{"formula": "TlBiTe2", "sg": "R3m", "xc": "r²SCAN", "heat of formation [eV atom⁻¹]": -0.3}
{"formula": "As7Ga8N", "sg": "F-43m, cubic", "xc": "r²SCAN", "heat of formation [eV atom⁻¹]": -0.3}
{"formula": "AlC2Ta3", "sg": "R3m, rhombohedral", "xc": "r²SCAN", "heat of formation [eV atom⁻¹]": -0.6}
{"formula": "KP2PdRb", "sg": "Cmcm, orthorhombic", "xc": "r²SCAN+rVV10", "heat of formation [eV atom⁻¹]": -0.6}
{"formula": "CaNiPb3", "sg": "Pm-3m, cubic", "xc": "r²SCAN", "heat of formation [eV atom⁻¹]": -0.1}
{"formula": "yttrium arsenide (YAs)", "sg": "F-43m, cubic", "experimental value": "YAs (NaCl structure, Fm-3m): formation enthalpy -77.4 kcal/mol", "xc": "r²SCAN", "heat of formation [eV atom⁻¹]": -1.3}
{"formula": "β-SO3", "sg": "P21/c", "experimental value": "formation enthalpy -454.5 kJ/mol (β, 298 K)", "xc": "optB86b-vdW", "heat of formation [eV atom⁻¹]": -1.1}
{"formula": "BaLaNb2O3N3", "sg": "P1", "xc": "HSE06", "heat of formation [eV atom⁻¹]": -2.1}